At the rev-vdW-DF2 level, a single Ag adatom on a free monolayer of MoS2, with one top S in 16 missing (no chemical reaction with the support) (remark: the same calculation in r2SCAN+rVV10 missed its lab check) shows an energy required to remove the adatom from the surface to vacuum as a free atom of 2.28 eV.